{"formula": "H-terminated Si(001)-(2×1)", "case": "reaction SnCl4(g) + H* → SnCl3* + HCl(g) (exchange with a surface group; the two bonds swap partners) at a surface Ge atom next to Si, 2.36 nm² slab cell", "xc": "transition-state theory on ωB97M-V//r2SCAN+rVV10", "remark": "not checked against measurements; a lower path may exist", "log10 of the reaction rate per free site in s⁻¹ from the gas at 1 Torr and 400 °C": -6.5, "log10 of the reaction rate per free site in s⁻¹ from the gas at 1 Torr and 600 °C": -4.5, "log10 of the reaction rate per free site in s⁻¹ from the gas at 1 Torr and 800 °C": -3.1, "log10 of the reaction rate per free site in s⁻¹ from the gas at 1 Torr and 1000 °C": -2.2, "log10 k (s⁻¹) for barrier crossing from the adsorbed state, 400 °C": 1.5, "log10 k (s⁻¹) for barrier crossing from the adsorbed state, 600 °C": 4.1}
{"formula": "Si(100)(2×1)-Br, one Br atop each dimer atom", "case": "etch step (*Si)2(*SiBr)SiBr + Br2(g) → (*Si)2SiBr2 + *SiBr2 (Br2 breaking the Si-Si dimer bond), lateral cell area of 1.18 nm²", "xc": "transition-state theory on HSE06-D3(BJ)//r2SCAN+rVV10 with a ωB97M-V cluster correction", "remark": "r2SCAN+rVV10 missed its lab check on barriers; a lower path may exist", "log10 of the reaction rate per free site (s⁻¹) from the gas at 1 Torr and 25 °C": -15.1, "log10 of the reaction rate per free site (s⁻¹) from the gas at 1 Torr and 250 °C": -7.8, "log10 of the reaction rate per free site (s⁻¹) from the gas at 1 Torr and 600 °C": -3.8, "log10 k (k in s⁻¹) at 25 °C, starting from the adsorbed state": -7.9, "log10 k (k in s⁻¹) at 250 °C, starting from the adsorbed state": 0.6}